Calculated properties

formula; system; method; remark; unsigned vacuum potential jump ΔV_vac between opposite faces [eV]
freestanding Hf0.5Zr0.5O2 membrane with (101) faces and 3 cation layers, derived from the monoclinic P21/c polymorph; interleaved Hf and Zr atomic planes, adsorbate-free; r2SCAN+rVV10; "not checked against measurements; the film left that phase as it relaxed, and what it became depends on the search"; 0.11